DFT results

Calculations on bismuth replacing yttrium (Bi_Y) in cubic Y2O3 (charge +1, spin 1/2, on the Y site with 6 O at a mean 2.28 Å, about S6 symmetry, nucleus: Y with 6 O at 2.24 to 2.33 Å, 4.03 Å from the atom with the most spin, mean of 6 alike) with DD-PBE0 on HSE06 geometries (remark: this charge is never the stable one; the isotropic part lacks core polarization) yield a ⁸⁹Y Fermi contact coupling a_iso of -1.15 MHz and a ⁸⁹Y dipolar hyperfine coupling constant T (A∥ = A_iso + 2T) of -0.33 MHz.
Calculations on yttrium replacing zirconium adjacent to aluminum replacing zirconium (Y_Zr–Al_Zr) in ordered Hf0.5Zr0.5O2 (Pc, monoclinic) (polar orthorhombic phase, Hf and Zr in alternate (001) planes, charge -1, spin 1/2, about C1 symmetry, nucleus: Y with 8 O at 2.14 to 3.04 Å, part of the defect, 2.58 Å from the atom with the most spin) with DD-PBE0 on HSE06 geometries (remark: this charge is never the stable one; the isotropic part lacks core polarization) yield a ⁸⁹Y Fermi contact coupling a_iso of 0.33 MHz and a ⁸⁹Y dipolar hyperfine coupling constant T (A∥ = A_iso + 2T) of -0.90 MHz.
With r2SCAN on HSE06 geometries, we obtain for yttrium replacing zirconium adjacent to niobium replacing zirconium (Y_Zr–Nb_Zr) in monoclinic ZrO2 (P21/c, monoclinic) (charge +1, spin 1/2, about C1 symmetry, nucleus: Y with 7 O at 2.18 to 2.36 Å, part of the defect, 2.36 Å from the atom with the most spin) (remark: the isotropic part lacks core polarization) a ⁸⁹Y Fermi contact coupling a_iso of 3.35 MHz and a ⁸⁹Y dipolar hyperfine coupling constant T (A∥ = A_iso + 2T) of 0.13 MHz.
With PBEsol on HSE06 geometries, we obtain for interstitial hydrogen adjacent to yttrium replacing hafnium (H_i–Y_Hf) in hafnon (HfSiO4) (charge +1, spin 1/2, about C1 symmetry, nucleus: Y with 8 O at 2.14 to 2.63 Å and 1 H at 2.62 Å, part of the defect, 2.63 Å from the atom with the most spin) (remark: the isotropic part lacks core polarization) a ⁸⁹Y Fermi contact coupling a_iso of 1.68 MHz and a ⁸⁹Y dipolar hyperfine coupling constant T (A∥ = A_iso + 2T) of -0.83 MHz.